Calculated properties

monoclinic P21/c HfO₂ co-doped with Mg (6.25%) and Nb (12.5%) on the cation sublattice, zero stress, one Hf₂₆Nb₄Mg₂O₆₄ special quasirandom structure (SQS) / DFT (LDA) / mean static permittivity (at fixed strain) 18.8 / lowest principal static permittivity (at fixed strain) 15.3 / middle principal static permittivity (at fixed strain) 19.5 / highest principal static permittivity (at fixed strain) 21.5
a (001) superlattice of rock-salt MgO and ZnO, 2 and 1 cation planes in turn, stress-free, space group I4/mmm, pseudocubic axes a ≤ b, single domain at 0 K and fixed strain / DFT-PBEsol (remark: not checked against measurements; r2SCAN+rVV10 misses the rise in permittivity seen in real (Be,Mg)O films) / mean static permittivity 13.9 / static permittivity normal to the layers 13.3 / static permittivity along a 14.2 / static permittivity along b 14.2 / static permittivity along c 13.3